compound; symmetry; theory; remark; energy of mixing from Cd2Mg2SSe3 and Cd2Mg2STe3 in the Amm2 structure [meV/atom]
orthorhombic Mg₂Cd₂STeSe₂; Amm2; vdW-DF3-opt2; doubtful: it includes the strain energy of another functional's geometry; 13.82